BaYAuTe3 (barium yttrium gold telluride) (space group Cmcm) / GGA-PBEsol / incompressibility 41 GPa
Ge4TeSeS4 (space group P1) / GGA-PBEsol / incompressibility 9 GPa
BiTeF (space group P3m1) / vdW-DF-cx / incompressibility 39 GPa
TiCuAl2 intermetallic (space group R3m) / GGA-PBEsol / incompressibility 116 GPa